DFT results

formula  case  theory  remark  adsorption energy before reaction (negative if bound) [eV]  reaction energy (from the separated reactants to the separated products) [eV]  reaction energy (from the separated reactants to the adsorbed products, before desorption) [eV]
a-SiO2 with 4.1 F/nm²  etch step (*O)SiF3 + Cl(g) → *O• + SiClF3(g) (Cl• breaking the last Si-O back bond, from the Si side; once the site has reacted with 1 HF), four-coordinate silicon site, initial bond distances 1.56, 1.56 and 1.57 Å to fluorine and 1.60 Å to oxygen, 1.45 nm² cell  HSE06-D3(BJ)//r2SCAN+rVV10  not checked against measurements; one patch of a glass that a learned potential made; one site of one small amorphous model; the surface is metastable, as it has a lower form; without the halogen atom's spin-orbit coupling  -0.17  1.34  0.93